Calculated properties

Crystal & Space group & Functional & Contrast of the mask's dense lines [%] & Mask's difference in best focus between two pitches [nm] \\
\hline
Sr$_2$LaCu$_4$O$_8$ & Cmmm, no. 65 & Meep, on r2SCAN & 99.9 & 12.7 \\
C15 ZrW$_2$ & - & Meep, on r2SCAN & 91.8 & 8.5 \\
HfRuGa & P-62m & Meep, on r2SCAN & 92.7 & 9.3 \\
KAl$_2$Ge$_2$ & I4/mmm, no. 139 & Meep, on r2SCAN & 92.7 & 17.9 \\
C16 Zr$_2$Ni & I4/mcm, no. 140 & Meep, on r2SCAN & 92.4 & 12.2 \\
Sr5Bi3 & P63/mcm & Meep, on r2SCAN+rVV10 & 94.4 & 14.2 \\
ErFeIr & Imma, no. 74 & Meep, on r2SCAN & 94.9 & 8.2 \\
Nb$_2$Cr$_3$Al & R$\bar{3}$m, no. 166 & Meep, on r2SCAN & 92.1 & 13.7 \\
In$_3$Se$_2$S$_2$ & C2/m, no. 12 & Meep, on r2SCAN+rVV10 with the gap of HSE06 & 96.2 & 5.7 \\
C49 zirconium disilicide & - & Meep, on r2SCAN & 91.6 & 8.9 \\
Sc3Pd5 & Cmcm & Meep, on r2SCAN & 92.2 & 13.5 \\
LaPd$_2$Si & Cmcm, no. 63 & Meep, on r2SCAN & 95.3 & 8.8 \\
Cr$_8$Rh & I4/mmm, no. 139 & Meep, on r2SCAN & 92.2 & 14.9 \\
MgZrSb & I4/mmm, no. 139 & Meep, on r2SCAN & 91.8 & 12.3 \\
NiPdSn$_4$ & P4/mmm, no. 123 & Meep, on r2SCAN & 92.6 & 14.3 \\
Y5Zr3N8 & R-3m & Meep, on r2SCAN & 99.8 & 12.5 \\
gupeiite (triiron silicide) & - & Meep, on r2SCAN & 98.1 & 5.6 \\
Ti$_2$WPd & Fm$\bar{3}$m, no. 225 & Meep, on r2SCAN & 92.5 & 11.6 \\
CaNiSn$_3$ & I4mm, no. 107 & Meep, on r2SCAN & 92.5 & 15.2 \\
ScNi$_4$In & F$\bar{4}$3m, no. 216 & Meep, on r2SCAN+rVV10 & 93.3 & 13.5 \\
HoZnIn5 & P4/mmm & Meep, on r2SCAN+rVV10 & 93.7 & 19.4 \\
V8N & P42/mnm & Meep, on r2SCAN & 91.6 & 13.0 \\
Mn$_3$NiP$_2$ & Pmc2$_1$, no. 26 & Meep, on r2SCAN & 96.7 & 5.5 \\
Hf$_2$FeSi$_2$ & C2/m, no. 12 & Meep, on r2SCAN & 96.5 & 4.9 \\
Sc6CoRu5 & Immm & Meep, on r2SCAN & 91.2 & 13.8 \\
PdAg & Pm$\bar{3}$m, no. 221 & Meep, on r2SCAN & 96.0 & 12.8 \\
TaNb$_2$Ga & Cmmm, no. 65 & Meep, on r2SCAN & 90.6 & 10.9 \\
Y$_2$AuGa$_3$ & P3m1, no. 156 & Meep, on r2SCAN & 92.6 & 12.6 \\
Cu2Sb & P4/nmm & Meep, on r2SCAN+rVV10 & 93.6 & 10.8 \\
Tm$_4$ZrN$_5$ & C2/m, no. 12 & Meep, on r2SCAN & 99.9 & 13.0 \\
GdIr2Ga2 & P4/nmm & Meep, on r2SCAN & 96.7 & 6.3 \\
NaTl-type NaIn & - & Meep, on r2SCAN & 96.4 & 21.8 \\